Within DFT-r2SCAN, Hf3Ti [P63/mmc] is found to have an elastic constant C11 of 188 GPa, an elastic constant C12 of 74.2 GPa, an elastic constant C13 of 69.0 GPa, an elastic constant C33 of 198 GPa and an elastic constant C44 of 57.4 GPa. Within DFT-r2SCAN, PbO2 (lead(IV) oxide) [#87] is found to have an elastic constant C11 of 70.9 GPa, an elastic constant C12 of 67.0 GPa, an elastic constant C13 of 60.5 GPa, an elastic constant C33 of 200 GPa, an elastic constant C44 of 31.9 GPa and an elastic constant C66 of 15.4 GPa. Within DFT-r2SCAN, LaMgRu2Ge2 [#99] is found to have an elastic constant C11 of 200 GPa, an elastic constant C12 of 65.3 GPa, an elastic constant C13 of 51.7 GPa, an elastic constant C33 of 121 GPa, an elastic constant C44 of 26.8 GPa and an elastic constant C66 of 84.5 GPa. Within DFT-r2SCAN, Nb12IrSn3 [Pmmm] is found to have an elastic constant C11 of 322 GPa, an elastic constant C12 of 113 GPa, an elastic constant C13 of 116 GPa, an elastic constant C22 of 327 GPa, an elastic constant C23 of 113 GPa and an elastic constant C33 of 320 GPa.